When an inhibitor layer of ethanethiol (bound by EtSH → C2H5S* + ½ H2) on Cu(111) (clean surface) (supercell area of 1.48 nm²) is calculated with r2SCAN+rVV10 (remark: this method missed its lab check on layers' densities and losses), the ΔE_rxn per added molecule, 0 → 0.7 nm⁻² is -1.36 eV, the ΔE_rxn per added molecule, 0.7 → 1.3 nm⁻² is -1.41 eV, the ΔE_rxn per added molecule, 1.3 → 2 nm⁻² is -1.42 eV, the ΔE_rxn per added molecule, 2 → 2.7 nm⁻² is -1.39 eV, the ΔE_rxn per added molecule, 2.7 → 3.4 nm⁻² is -1.47 eV and the ΔE_rxn per added molecule, 3.4 → 4 nm⁻² is -1.36 eV.
We ran r2SCAN+rVV10 on rev-vdW-DF2 geometries on an ordered monolayer of the alcohol C10H5F17O (R-OH → RO* + H*, R = 1H,1H,2H,2H-perfluorodecyl, H* on a surface anion) on bare monoclinic HfO2(-111) (remark: not checked against measurements; a small difference, which magnifies errors; at one density or more, protons moved, so the layer isn't quite the equation's product) and found that its ΔE_rxn per additional molecule for a coverage change from 2.29 to 3.44 nm⁻² (exothermic if negative) is -2.0 eV.
We ran HSE06-D3(BJ)//r2SCAN+rVV10 on an inhibitor layer of CF3C2H4SH (bound by CF3C2H4SH + OH* → C3H4SF3* + H2O) on a-Al₂O₃ with a surface OH coverage of 7.2 per nm² (supercell area of 1.11 nm²) (remark: r2SCAN+rVV10 missed its lab check on layers' densities and losses; one patch of a glass that a learned potential made; the full layer is unfavourable at 200 °C and 100 Pa; the slab has a lower form) and found that its ΔE_rxn per added molecule, 1.8 → 2.7 nm⁻² is -0.03 eV and its ΔE_rxn per added molecule, 2.7 → 3.6 nm⁻² is 0.28 eV.
We ran ωB97M-V//r2SCAN+rVV10 on an inhibitor layer of methoxytrimethylsilane (bound by SiMe3(OMe) + H* → SiC3H9* + CH4O) on methylated amorphous SiO2 (a model of SiOCH), with 2.8 Si-CH3 and 1.4 OH per nm² (1.45 nm² cell) (remark: r2SCAN+rVV10 missed its lab check on layers' densities and losses; another form might fill its gaps; one patch of a glass that a learned potential made; the slab may have a lower form; this layer may not form) and found that its ΔE_rxn per added molecule, 0 → 0.7 nm⁻² is -0.49 eV and its ΔE_rxn per added molecule, 0.7 → 1.4 nm⁻² is 0.68 eV.
We ran r2SCAN+rVV10 on an inhibitor layer of pentanenitrile (bound by BuCN → C5H8N* + ½ H2) on bare W(110) (1.48 nm² cell) (remark: this method missed its lab check on layers' densities and losses) and found that its ΔE_rxn per added molecule, 0 → 0.7 nm⁻² is -3.46 eV, its ΔE_rxn per added molecule, 0.7 → 1.3 nm⁻² is -3.69 eV, its ΔE_rxn per added molecule, 1.3 → 2 nm⁻² is -3.62 eV, its ΔE_rxn per added molecule, 2 → 2.7 nm⁻² is -2.41 eV and its ΔE_rxn per added molecule, 2.7 → 3.4 nm⁻² is -0.72 eV.
We ran optB88-vdW//r2SCAN+rVV10 on an inhibitor layer of FC6H4NH2 (bound by FC6H4NH2 → C6H5NF* + ½ H2) on Mo(110) (clean surface) (supercell area of 1.54 nm²) (remark: r2SCAN+rVV10 missed its lab check on layers' densities and losses; the full layer is bonded otherwise than a lone molecule) and found that its ΔE_rxn per added molecule, 2 → 2.6 nm⁻² is -1.64 eV and its ΔE_rxn per added molecule, 2.6 → 3.3 nm⁻² is -0.52 eV.